Simulation summary

Formula; Theory; Remark; Result
reaction Nb(Cp)* + H* → Nb* + CpH* on Si-terminated NbSi2(10-12); harmonic transition-state theory on r²SCAN+rVV10//rev-vdW-DF2; "the same calculation in rev-vdW-DF2 missed its lab check on barriers; the saddle has no imaginary mode on a rigid slab; the saddle is only one stage's, and another may be higher; the barrier may be too low, as DFT didn't follow the whole path; DFT didn't follow the whole path"; "lg(k_f/s⁻¹) at 200 °C, site-normalised, unit coverages -31.8; lg(k_f/s⁻¹) at 300 °C, site-normalised, unit coverages -24.1; lg(k_f/s⁻¹) at 400 °C, site-normalised, unit coverages -18.8"
CH₂NH* → CH₂* + NH* on Mo(110); harmonic transition-state theory on r²SCAN+rVV10//rev-vdW-DF2; the same calculation in rev-vdW-DF2 missed its lab check on barriers; "200 °C forward rate constant, log10(k/s⁻¹) 5.8; 300 °C forward rate constant, log10(k/s⁻¹) 7.1; 400 °C forward rate constant, log10(k/s⁻¹) 8.1; log10 of the reverse reaction rate per site in s⁻¹ at unit coverages and 300 °C -4.4; log10 of the reaction probability per incident gas molecule at 300 °C 0.0"